Calculated properties

| Crystal | Space group | Method | Density [g/cm³] | Energy above competing phases [meV/atom] |
|---|---|---|---|---|
| La2MnRuO6 | P21/c | r2SCAN+U | 6.90 | 5 |